## ScYAl2O6 in Imm2, orthorhombic
GW (G0W0@PBE) results
computed minimum direct band gap: 6.126 eV